Y2CoSi2 in C2/m (wavelength: 1064, thickness: 10) was studied in GGA-PBEsol, where its least plasma energy over polarisations equals 1.93 eV, its ratio of the second-greatest to the greatest of the three principal plasma energies equals 0.91, its reflectance at 1064 nm equals 55 %, its plasmonic quality −ε1/ε2 at 1064 nm equals 0.00, its lightness L* equals 74 and its redness a* equals 0.00.
Y3GaO6 in Cmc21, #36 was studied in harmonic phonons in HSE06 (as a correction to r2SCAN's), where its mean phonon frequency by HSE06 equals 339 cm⁻¹, its zero-point energy by HSE06 equals 63.0 meV per atom, its lowest phonon among the waves that double the cell (negative if imaginary) by HSE06 equals 64 cm⁻¹, its top of the phonon spectrum by HSE06 equals 696 cm⁻¹, its root-mean-square displacement of O along one axis at 0 K by HSE06 equals 0.0546 Å and its mean force constant of O by HSE06 equals 191 N/m.
Within r2SCAN+U, Nd4NiMn3O12 in P-1, #2 is found to have a formation energy of -2.9 eV per atom.
Within HSE, BaAg2O2 in I41/amd, #141 is found to have a net magnetic moment of 0.0 μB per atom.
Within G0W0@r2SCAN, FeB-type titanium monosilicide is found to have a lifetime of electrons at 2 eV by G0W0 of 6.1 fs, an inelastic mean free path of electrons at 2 eV by G0W0 of 1.1 nm, an inelastic mean free path of electrons at 5 eV by G0W0 of 0.5 nm, a lifetime of holes at 2 eV by G0W0 of 7.6 fs and an inelastic mean free path of holes at 2 eV by G0W0 of 2.14 nm.
Within the Bethe-Salpeter equation for an X-ray absorption spectrum (on r2SCAN's bands), CdSnO3 in Pnma (remark: at one of O's 2 sites) is found to have a cross-section at the first peak of the O K edge by the Bethe-Salpeter equation of 1.97 Mb.
Within r²SCAN, the (210) surface plane of Ni3RhSi4 in Pmn21, #31 (spin-restricted) is found to have a work function of 4.7 eV.
La4Ti3O12 in R-3, #148 was studied in r2SCAN with independent particles and HSE06's gap, where absorption reaches 1 per μm, where its photon energy at which absorption reaches 1 per μm equals 4.71 eV.
Within DD-RSH-CAM with spin-orbit coupling, RbCu2TaTe4 in Ama2, #40 is found to have a theoretical excess of the least direct gap over the band gap by DD-RSH-CAM of 0.04 eV.
Na2NbF7 in C2/c was studied in r²SCAN, where its formation energy equals -3.3 eV per atom.
Within HSE, Ga2Se5 in I4/m, #87 is found to have a theoretical least direct gap of 2.36 eV.
Rb2Sn2O3 in R-3m, #166 was studied in r2SCAN+rVV10, where its theoretical band gap equals 1.2 eV.